[GAM] ZnPbSn2P3Sb in P1, +1% biaxial strain in the (100) plane, other dimensions held: min. optical phonon freq. at Γ (imag. as negative) = 54.94 1/cm